Computed values

Task: estimate the PBE0-D3(BJ)/SMD//B3LYP-D4 result for the aqueous cleavage of the Si-O bond of Si-OH at a corner of the cage Si4O6, whose other corners bear H (a cluster model of SiO2) by water (helped by H3PO4) (associative pathway, 3 additional explicit waters, etchant concentration 1 mol/L) (remark: this method missed its lab check; a structure keeps a stray imaginary mode).
Answer: Gibbs free energy change from the separated reactants to the second intermediate, an adduct, at 25 °C 52.4 kJ/mol

Q: What does r²SCAN-D4/SMD//B3LYP-D4 give for the acid-hydrolytic rupture of the Si–N linkage of Si(NHSiH3)2F-NHSiH3 (a molecular model of silicon nitride) by H3O⁺ in aqueous media (associative pathway, 3 additional explicit waters, etchant concentration 1 mol/L) (remark: this method missed its lab check)?
A: The Gibbs free energy change from the separated reactants to the second intermediate, an adduct, at 25 °C is 23.6 kJ/mol, the relative free energy ΔG of the adduct INT3 at 25 °C with the separated reactants as reference is 23.6 kJ/mol and the G(INT4, adduct) − G(separated reactants) at 25 °C is 7.8 kJ/mol.